## pair of neutral Na and Re atoms in vacuum, lowest electronic state found, unrestricted calculation
scalar-relativistic r2SCAN results
mean-square total spin ⟨S²⟩ at a distance of 0.25 Å: 0.00
mean-square total spin ⟨S²⟩ at a distance of 0.3 Å: 2.02
mean-square total spin ⟨S²⟩ at a distance of 0.35 Å: 2.01
mean-square total spin ⟨S²⟩ at a distance of 0.4 Å: 2.01
mean-square total spin ⟨S²⟩ at a distance of 0.45 Å: 2.03
mean-square total spin ⟨S²⟩ at a distance of 0.5 Å: 2.07

## one HCl molecule on free-standing monolayer h-BN with a triangular nine-atom hole (six B and three N) whose 9 rim atoms each carry one H, dissociated
r2SCAN+rVV10 results
remark: Cl comes free of the sheet; one such state, which may not be the lowest
computed band gap at Γ for a periodic sheet of 96 atoms: 4.73 eV

## OH-terminated a-SiO2, 4.1 OH/nm², etch step (*O)3Si(OH) + HF(g) + HF(g) → (*O)3SiF + HF(g) + H2O(g) (HF replacing OH, with a second HF as the proton's relay), Si site with initial Si–O bond lengths of 1.60, 1.63, 1.64 and 1.64 Å, cell area 1.45 nm²
transition-state theory on ωB97M-V//r2SCAN+rVV10 results
remark: r2SCAN+rVV10 missed its lab check on barriers; one patch of a glass that a learned potential made; one site of one small amorphous model; the products lie above the transition state; the surface is metastable, as it has a lower form
log10 of the first-order rate constant in s⁻¹ for reaction of the adsorbed reactant at 25 °C: -1.2
log10 of the first-order rate constant in s⁻¹ for reaction of the adsorbed reactant at 250 °C: 4.1
log10 of the first-order rate constant in s⁻¹ for reaction of the adsorbed reactant at 600 °C: 6.8

## the gas-phase dissociative ionization e⁻ + CuCl2 → CuCl + Cl⁺ + 2 e⁻
CCSD(T)//ωB97X-D3(BJ) results
remark: not checked against measurements
reaction threshold energy from thermochemistry at 0 K: 15.38 eV

## amorphous Si3N4 with 4.3 NH2 and 4.3 NH per nm², carrying the product of Ru(chd)(CO)3 → Ru(chd)(CO)2* + CO, reaction Ru(chd)(CO)2* + H2 → RuH(CO)2(chd·H)* (and then RuC8H10O2 leaves to the gas), 1.16 nm² cell, gas at 10 Pa
transition-state theory on optB88-vdW//r2SCAN+rVV10 results
remark: not checked against measurements; an upper limit; its edge-sharing tetrahedra may be unusually reactive; one patch of a glass that a learned potential made; the slab has a lower form
log10 of net reaction events per site per second at 150 °C, disregarding competing reactions: -4.8
log10 of net reaction events per site per second at 250 °C, disregarding competing reactions: -3.1
log10 of net reaction events per site per second at 350 °C, disregarding competing reactions: -2.0
log10 of net reaction events per site per second at 450 °C, disregarding competing reactions: -1.2

## non-crystalline In-Zn oxide of metal composition In:Zn = 1:5, Zn atom (bonded to 5 O; to 4 O without the defect; 3.62 Å from the defect) at an O vacancy holding one H (charge +1; as H on metal; the missing O was bonded to 4 Zn; nearest metals Zn at 2.0 Å, Zn at 2.1 Å, Zn at 2.2 Å, Zn at 2.6 Å and Zn at 3.6 Å)
LAK on r2SCAN geometries results
remark: such values missed their lab check; a learned potential made the glass; includes a lasting rearrangement of the glass
C_Q (e²qQ/h) of ⁶⁷Zn: -14.7 MHz

## gas-phase reaction HfI4 + cyclo[NHSiH2NHSiH2] → Hf(NHSiH2NHSiH2I)I3, second reactant: a molecular model of a silazane ring of two Si; surface modeled: silicon nitride
PW6B95-D3(BJ)//ωB97X-D3(BJ) results
remark: not checked against measurements; a structure keeps a stray imaginary mode
enthalpic barrier at 298 K from infinitely separated reactants along the singlet reaction path: -21.4 kJ mol⁻¹

## non-crystalline In-Zn oxide of metal composition In:Zn = 1:3, O atom (bonded to 2 In and 2 Zn; 3.17 Å from the defect) at an O vacancy (charge +2; the missing O was bonded to 4 In; nearest metals In at 2.2 Å, In at 2.5 Å, In at 2.6 Å, In at 2.6 Å and Zn at 2.9 Å)
HSE06 on r2SCAN geometries results
remark: such values missed their lab check; a learned potential made the glass
¹⁷O quadrupolar coupling constant C_Q: 2.57 MHz